Computed values

formula & space group & system & method & remark & result \\
\hline
CoNi2Pt3(100) surface & C2/m & film thickness 12.9 Å & GGA-PBEsol & - & work function 5.35 eV \\
Ge2Mn3SiZr3 & - & (10-10) slab, with a thickness of about 11 Å, orientation given in the ordered crystal's own axes & GGA-PBEsol & - & cell length a 3.774 Å; unit-cell edge length b 6.558 Å; average nearest-neighbor distance ⟨dNN⟩ 2.543 Å; thickness between the outermost atoms 10.02 Å \\
ZrNi3Ge2 & P63/mmc & - & GGA-PBEsol & - & volume 13.6 Å³/atom \\
GaAl7As8 & Amm2 & - & HSE & - & computed maximum gap around the Fermi energy 2.136 eV; computed gap between the highest occupied and lowest unoccupied levels 2.136 eV \\
GaHfSiZr3 & C2 & - & r²SCAN & - & formation energy -0.67 eV/atom \\
L21 Co2MnSi & - & - & WC & doubtful: the average over energy may be far from the value at the Fermi level itself, and can even change the other way & spin polarization near the Fermi level 71.30 % \\
GaN4Sc3 & Cmmm & Sc_Ga⁰ center, 32 atoms per supercell & revM06 & - & computed maximum gap around the Fermi energy 3.156 eV; computed gap between the highest occupied and lowest unoccupied levels 3.156 eV \\
Al2S2Se & Cc & - & GGA-PBEsol & doubtful: it relaxed to a cell whose proportions differ from the given one's by over 8% & average electron effective mass 0.38 m₀ \\
N3Sc4Zn & P63/mmc & - & HSEsol & - & density of electronic states g(E) within roughly 0.4 eV on either side of the Fermi level 0.277 states/eV per atom \\
AuCu4In & F-43m & Pb substituting for In, 1 in 4 & r²SCAN & - & density of electronic states g(E) within roughly 0.4 eV on either side of the Fermi level 0.337 states/eV per atom \\
Ag3Au5Sn & Imm2 & - & HSE & - & density of electronic states g(E) within roughly 0.4 eV on either side of the Fermi level 0.225 states/eV per atom; mixing energy relative to Ag8Sn and Au8Sn in the I4/mmm structure -46.26 meV atom⁻¹ \\
BiSe2 & C2/m & sheet, 2 layers & HSE06+D3 & - & computed smallest valence-to-conduction band gap at the same k-point 1.951 eV \\
AgMg4Pt2(10-11) surface & R-3m & film thickness 11.5 Å & HSE & - & work function 3.46 eV \\
Ba3SiO5 & I4/mcm & Cs substituting for Ba (8-fold site), 1 in 12 & DD-r2SCANH & - & computed maximum gap around the Fermi energy 3.958 eV; computed gap between the highest occupied and lowest unoccupied levels 1.216 eV; total magnetization of the cell 1 μ_B; largest on-site spin moment 0.422 μ_B \\
Br3CsMn(10-10) surface & P63/mmc & film thickness 6.5 Å & HISS & not the ground state & net magnetization 1.00 μB per atom \\
Mg5Pt2(001) surface & C2/c & film thickness 7.5 Å & r2SCAN+D3(BJ)+SOC & - & work function 3.92 eV \\
Nb6PdV(100) surface & I4/mmm & film thickness 4.6 Å & GGA-PBEsol & - & surface energy γ 2.32 J/m^2 \\
AlBiTe3(010) surface & P21/m & film thickness 16.6 Å & r²SCAN & - & ionization potential (IP) 5.36 eV \\
Ga3N2P(10-10) surface & P31m & film thickness 5.1 Å & GAM & - & ionization potential (IP) 5.48 eV \\
CsZnAs & C2/m & Sn substituting for As, 1 in 12 & HSE & doubtful: it includes the strain energy of another functional's geometry & substitution energy E_sub 1.88 eV \\
Hg3S4Sn(100) surface & I-42m & film thickness 6.0 Å & HSE & - & computed energy gap 2.67 eV \\
BCaRu & P4/nmm & Ru_i⁰ center, 24-site supercell, all Δμ = 0 relative to the elemental phases & GGA-PBEsol & - & E_f 1.24 eV \\
O4ScV & C2/c & Hf_Sc center, on 1 of 4 sublattice sites & r²SCAN & - & total magnetization of the cell 0.999 μ_B; largest on-site spin moment 0.470 μ_B \\
BaPdS2(110) surface & Cmcm & film thickness 11.3 Å & LDA & - & E_vac − E_CBM 3.08 eV \\